Calculated properties

Task: estimate the optB86b-vdW on r2SCAN geometries result for a molybdenum dopant on a copper site (Mo(Cu)) in copper dialuminide (#140) (element-rich limits at μi = μi(pure element) or where a vacancy formation energy reaches zero, other compounds neglected) (remark: not checked against measurements).
Answer: Mo impurity formation energy in the Cu-rich limit, referenced to bulk Mo 1.18 eV and Mo impurity formation energy in the Al-rich limit, referenced to bulk Mo 0.70 eV